First-principles data

Ti5CP4 [C2/m] by DFT-PBE → DOS near E_F (about ±0.4 eV) 0.547 states/eV per atom
Sn2SiGe3 [P3m1], In substituting for Sn (site 2 of 2), 12.5% In by DFT-PBEsol → DOS near E_F (about ±0.4 eV) 0.130 states/eV per atom